First-principles data

compound; system; theory; remark; quadrupole coupling C_Q of ¹⁷O [MHz]; field-gradient asymmetry η
a-InGaZnO4 model prepared by cooling at 3 K/ps; "O atom (bonded to 1 Ga and 3 Zn; 3.97 Å from the defect) at interstitial H (charge -1; as H on metal; nearest metals Zn at 1.8 Å, In at 1.9 Å, Zn at 2.5 Å, In at 3.4 Å and Zn at 3.5 Å)"; r2SCAN; "such values missed their lab check; a learned potential made the glass; usually not the lowest form at this charge; includes a lasting rearrangement of the glass"; 2.13; 0.42